Simulation summary

At the r2SCAN+rVV10 level, RuCuS3 in R-3c, no. 167 shows a magnetic moment of 0.00 μB per atom.
At the r2SCAN level, GaAuSrSe3 in P4cc, no. 103 shows a theoretical density of 6.41 g/cm3 and an E_coh per atom of 3.71 eV per atom.
At the r2SCAN+U level, W2Fe4O9 in C2, no. 5 shows a calculated smallest direct gap of 1.25 eV.
At the PBEsol level, Al2Co3Y in P6/mmm, no. 191 shows a modulus of rigidity of 79 GPa and a modulus of elasticity of 199 GPa.
At the r2SCAN level, a (011) slab of Bi3Ti3Cs in Immm, no. 71 shows an E_vac − E_F of 3.75 eV.
According to r2SCAN, AuRuTa2 in Pmmm, no. 47 (ISPIN = 1) has a mean atomic volume of 16.6 Å³/atom.
At the r2SCAN level, Ga2B in C2/m shows a magnetic moment of 0.00 μB per atom.
According to r2SCAN, NbScO4 in P21212, no. 18 has a theoretical density of 4.78 g/cm3 and an E_coh per atom of 6.94 eV per atom.